Calculated properties

When a surface Al atom (bonded to H and 3 O; level with the adsorbate-free surface's top heavy atom) beside reacted SiH4 (split into SiH3 (on O) and H (on Al)) on bare amorphous Al2O3 (coverage 0.90 per nm²) is calculated with PBEsol ΔSCF on r²SCAN+rVV10 geometries (remark: its lab check passed, but had no case like this; one small patch, and a learned potential made the glass; other products may be lower), the Al 2p3/2 binding energy shift relative to the substrate peak is -0.62 eV.